First-principles data

Calculations on the splitting of the Si–Si bond of the Si model cluster SiH3-SiH3 on reaction with the HF2⁻ anion under aqueous conditions (microsolvated by 2 extra waters, 1 mol/L etchant, associative route) with PBE0-D3(BJ)/SMD//B3LYP-D4 (remark: this method missed its lab check; no saddle was found, so a constrained structure stands in for it) yield a ΔG(TS2, Si–Si cleavage) vs. separated reactants at 25 °C of 99.9 kJ mol⁻¹.
With hybrid DFT (HSE06), we obtain for La on Hf's site next to Sc on Hf's site in HfZrO4 in Pc (polar orthorhombic phase, Hf and Zr in alternate (001) planes, charge -1, spin 1/2, about C1 symmetry, nucleus: Sc with 7 O at 2.06 to 2.31 Å, part of the defect, 2.1 Å from the atom with the most spin) (remark: transition-metal guests' couplings missed their lab check; this charge is never the stable one) a weakest principal component of the scandium-45 hyperfine interaction of -16.3 MHz, a middle-magnitude principal ⁴⁵Sc HFCC of -19.1 MHz, a principal ⁴⁵Sc hyperfine coupling constant (largest in magnitude) of -19.9 MHz and a core-polarisation contribution to A_iso(⁴⁵Sc) of 1.30 MHz.